Calculated properties

Crystal & Symmetry & System & Functional & Calculated band gap [eV] \\
\hline
LiAgIn$_{2}$Se$_{4}$ & I$\bar{4}$, tetragonal & +2% biaxial strain in the (100) plane & PBE0 & 2.32 \\